With HSE06 (partly with r²SCAN force constants) + T-matrix and Boltzmann transport, we obtain for Ru_i in AlN (charge +2, no free-carrier scattering, 1e20 defects/cm³, averaged over directions) (remark: the same calculation in r2SCAN missed its lab check on dopants that give free carriers; the defect's scattering is probably a little low) a κL (300 K, massless defect, IFC perturbation only) of 188 W/(m K). With r²SCAN+rVV10 in VASP, we obtain for NF3 adsorbed on fluorinated β-Ga2O3(010) with 2.9 terminal and 8.7 bridging F per nm² (coverage 0.73 per nm², intact) (remark: not checked against measurements; the surface is metastable, as it has a lower form) an energy of adsorption, negative when adsorption is favorable of -0.55 eV. Calculations on the reaction SiH4(g) → SiH3* + H* (dissociative adsorption; SiH3 goes to the Sb atom and H to the Al atom) at two bonded surface atoms (bare Al and bare Sb) on bare AlSb(110) (1.61 nm² cell) with rev-vdW-DF2//r²SCAN+rVV10 (remark: not checked against measurements) yield a precursor-state adsorption energy before reaction (negative = bound) of -0.34 eV and a reaction energy relative to the separated reactants of -0.51 eV. Calculations on an O atom (bonded to 2 Al at 1.74 to 1.82 Å and 1 Ga at 1.83 Å; 4.8 Å from the defect's centre; 0.2 Å into the amorphous Al2O3 from the interface) at an O vacancy (charge 0; 0.2 Å into the amorphous InGa3Zn2O8 from the interface) in a stack of a-Al2O3 on a-InGa3Zn2O8 with HSE06 ΔSCF (remark: atoms' shifts narrowly missed their lab check; one small model of the interface) yield a ΔEB(O 1s) relative to the same atom in the defect-free system of 0.27 eV. Calculations on an O vacancy in the interfacial region of orthorhombic HfO2(100) on amorphous SiO2 (3.3 Å into the amorphous SiO2 from interface 2, at a site bonded to 2 Si) with r2SCAN (remark: one site in one model; shallow levels aren't counted) yield a favoured charge state with the Fermi level at the valence band edge of orthorhombic HfO2 of 2 e and a lowest-energy charge state with the Fermi level at the conduction-band minimum of orthorhombic HfO2 of 0.00 e. Calculations on an ordered monolayer of the phosphonic acid C8H19O3P (R-PO(OH)2 → RPO3H* + ½ H2, R = octyl) on bare Ni(111) (3.21 molecules per nm², 1 per cell) with optB88-vdW on rev-vdW-DF2 geometries (remark: not checked against measurements) yield an average reaction energy per adsorbate (uncoated surface and gas as reference, negative = favourable) of -2.41 eV. With RPBE ΔSCF on r²SCAN+rVV10 geometries, we obtain for a Cl atom (bonded to Si, and to Mo of the surface; one of 2 alike) of intact adsorbed SiCl2 on Mo(110) (clean surface) (coverage 0.89 per nm²) (remark: its lab check passed, but had no case like this; at best metastable, as a reacted form is lower) a Cl 2p3/2 binding energy (referenced to the Fermi level, calibrated to one measured line) of 198.92 eV. With rev-vdW-DF2, we obtain for AlCl3 adsorbate on the Al-terminated (100) surface of RuAl precovered with 2.5 C₂H₅C₅H₄ per nm² (1.61 nm² cell) (remark: the search may have missed a lower arrangement of the layer) a q_ads (Bader) of -0.45 e, a work function shift upon adsorption of 0.36 eV and a maximum harmonic vibrational wavenumber of the adsorbate of 454 cm⁻¹. With HISS, we obtain for the In_Zn–Vac_O pair in ZnO (net spin 0 μB at charge +3 and 1 μB at charge +2, in a metastable form at charge +3) (remark: one charge is never the lowest (negative U); the pair isn't bound at some charges; such values missed their lab check) a vertical emission energy for radiative capture of an electron by the defect in charge state +3 of 0.89 eV and a vertical photoionisation energy for hole release from charge state +3 of 2.57 eV. With r2SCAN, we obtain for an O atom (of a hydroxyl; neighbours Ga at 1.86 Å (which has 4 O), Ga at 1.88 Å (5 O); H at 0.994 Å; 0.99 Å from the defect) at interstitial H (charge +1; as a hydroxyl; nearest metals Ga at 2.5 Å, Ga at 2.6 Å, Ga at 2.8 Å, Ga at 2.9 Å and In at 3.1 Å) in amorphous indium-gallium oxide (1:2 In:Ga) (remark: such values missed their lab check; a learned potential made the glass; includes a lasting rearrangement of the glass) an oxygen-17 quadrupolar coupling C_Q of 6.54 MHz and an asymmetry parameter η of the electric field gradient tensor of 0.64. With ωB97X-V, we obtain for the gas-phase WO(CH3)3Cl + Al(CH3)3 ligand-exchange product complex before dissociation into WO(CH3)4 and Al(CH3)2Cl (singlet) a length of the W–Cl bond that is cleaved in the reaction of 2.73 angstrom, a MBO(W–Cl) for the bond broken during the reaction of 0.40, a length of the Al–C bond that is cleaved in the reaction of 4.66 angstrom, a MBO(Al–C) for the bond broken during the reaction of 0.00, a W–C distance (bond formed in the reaction) of 2.16 angstrom and a MBO(W–C) for the bond formed during the reaction of 1.04. Calculations on Cr_Zn in ZnMgO2 (space group Pmc21, #26) (an ordered alloy) with HSE06 (remark: this method missed its lab check on levels) yield a zero-phonon energy for electron capture at a centre of charge +2 of 2.19 eV, a lattice relaxation energy for electron capture by the +2 charge state of 1.42 eV, a mean energy of the phonons coupled to electron capture by a center of charge +2 of 83 meV, a S (Huang–Rhys, lower bound) for e⁻ capture at q = +2 of 17.0 and a classical energy barrier to non-radiative electron capture by the defect in charge state +2 of 0.11 eV. Calculations on a regular Si-O bond near the interface of amorphous Al2O3 on amorphous SiO2 (0.4 Å into the amorphous Al2O3 from interface 1, total charge 0, reaction: Si-O + H2O → Si-OH + H-O) with r2SCAN (remark: one path at one site in one model; not checked against measurements) yield a forward energy barrier of 2.64 eV, a reverse activation energy of 1.90 eV and a reaction energy, ΔE of 0.74 eV. With rev-vdW-DF2, we obtain for Si2H6 adsorbed on Si-terminated tetragonal MoSi2(112) precovered with 4.0 PF3 per nm² (1.24 nm² cell) (remark: the surface itself rearranges; the layer rearranges into a lower form than its reference; an adsorbed state may be short-lived; the layer has a lower arrangement that the search missed; the search may have missed a lower arrangement of the layer) a max. Si-H bond length (adsorbate) of 1.55 angstrom and a Si–Si bond length in the adsorbate of 2.34 angstrom. With r2SCAN, we obtain for cleavage through a sheet of In on Cu sites in the (111) plane of Cu (space group Fm-3m) (9.04 In per nm² or 1 per 2 primitive cells of the plane, neutral cell, cut between atomic planes 2.06 Å apart) an unrelaxed separation energy at an opening displacement of 0.25 Å of 0.164 J m⁻², an unrelaxed separation energy at an opening displacement of 0.45 Å of 0.405 J m⁻², an unrelaxed separation energy at an opening displacement of 0.65 Å of 0.656 J m⁻², an unrelaxed separation energy at an opening displacement of 0.9 Å of 0.939 J m⁻², an unrelaxed separation energy at an opening displacement of 1.4 Å of 1.343 J m⁻² and an unrelaxed separation energy at an opening displacement of 2.2 Å of 1.625 J m⁻². With rev-vdW-DF2, we obtain for an ordered monolayer of the carboxylic acid C7H5F9O2 (R-COOH → RCOO* + ½ H2, R = 1H,1H,2H,2H-perfluorohexyl) on unfunctionalized TiN(100) (3.2 molecules per nm², 2 per cell) (remark: this kind of calculation missed its lab check) an adlayer thickness from the outermost atom of the uncoated surface to that of the adsorbates, disregarding hydrogen of 9.2 angstrom. Calculations on the WCl6/CH3CH2OH thermal ALD process for W on W(110) (doses: 10 Pa for 2 s then 100 Pa for 10 s, with 5 s purges) with a mean-field microkinetic model on optB88-vdW//rev-vdW-DF2 (worse than guessing on published processes) (remark: this model missed its lab check; no growth of W, with solid WCl2 favoured; that may be false, as this functional puts deposition too far uphill) yield a net areal density of W atoms added per cycle at 300 °C of 0.00 atoms/nm². Calculations on a surface Hf atom (bonded to 6 O, and to F of the adsorbate; 3.3 Å below the adsorbate-free surface's top heavy atom) beside intact adsorbed SiMe3F on amorphous HfO2 with 6.7 OH groups/nm² (coverage 0.84 per nm²) with PBEsol ΔSCF on r²SCAN+rVV10 geometries (remark: its lab check passed, but had no case like this; one small patch, and a learned potential made the glass; its calibration, in a metal, may not carry over; less sure for a transition metal in a compound) yield a Hf 4f7/2 core-level binding energy (CLBE, from the surface's pre-adsorption vacuum level, aligned to one measured peak) of 20.49 eV. With binary-encounter-Bethe (BEB) theory on G0W0 levels//ωB97X-D3(BJ), we obtain for gaseous AsEt2 (name: diethylarsenic) (remark: not checked against measurements) an electron-impact ionisation rate coefficient for Maxwellian electrons at kT = 2 eV of 7.3e-16 m³/s, an electron-impact ionisation rate coefficient for Maxwellian electrons at kT = 3 eV of 4.8e-15 m³/s, an electron-impact ionisation rate coefficient for Maxwellian electrons at kT = 5 eV of 2.7e-14 m³/s and an electron-impact ionisation rate coefficient for Maxwellian electrons at kT = 10 eV of 1.3e-13 m³/s. With r²SCAN+rVV10, we obtain for a single Mo atom adsorbed on the Co(0001) surface at 1/4 ML I coverage (remark: not checked against measurements; the adatom is metastable, as it's lower once it enters or rearranges the surface; it may sink or react before it hops; it has partly or wholly broken a bond of the surface; functionals disagree on its spin; the added element's arrangement is assumed) a minimum activation energy for surface diffusion by hopping of 0.361 eV. With r²SCAN+rVV10//rev-vdW-DF2, we obtain for CH3N(CH3)CH2C(CH3)O adsorbed on Ni-terminated δ-Ni2Si(100) (axes b < a < c) precovered with 15.3 Si per nm² (1.05 nm² cell) (remark: the same calculation in rev-vdW-DF2 missed its lab check on clean surfaces; the surface itself rearranges) an Ead (negative = bound) of -2.39 eV and a shift in adsorption energy vs. the clean surface (positive if weaker) of -0.04 eV. With RPBE//r²SCAN+rVV10, we obtain for the etch step (*O)2SiF2 + HF(g) + H2O(g) → (*O)SiF3 + *OH + H2O(g) (HF breaking the Si-O back bond, with H2O as the proton's relay; once the site has reacted with 1 HF) on amorphous SiO2 with a free OH density of 1.4 nm⁻² (at the Si that starts bonded to F at 1.58, F at 1.58, O at 1.59 and O at 1.60 Å, whose 1.60 Å bond breaks, 1.45 nm² cell) (remark: not checked against measurements; one patch of a glass that a learned potential made; one site of one small amorphous model; the surface is metastable, as it has a lower form) a co-adsorption energy of the two reactant molecules (negative if bound) of -0.56 eV, a reaction energy from separated reactants to separated products of -0.11 eV, an overall reaction energy at the best site identified (reactants and products both separated) of -0.59 eV and a reaction energy from separated reactants to adsorbed products of -0.73 eV. Calculations on Si–C bond cleavage by aqueous F⁻ in the low-k organosilicate cluster model Si(CH3)(OH)2-CH3 (3 further explicit waters, etchant at 1 mol/L, associative path) with r²SCAN-D4/SMD//B3LYP-D4 (remark: this method missed its lab check; the change with temperature is unreliable) yield a log10 of the per-bond transition state theory rate in s⁻¹ at 80 °C in 1 M etchant of -11.6. Calculations on Pt_Zr in ZrHfO4 (space group Cmmm, #65) with DD-RSH-CAM (remark: a charge may not be stable) yield an emission FWHM at 300 K for hole capture in charge state -1 of 0.84 eV.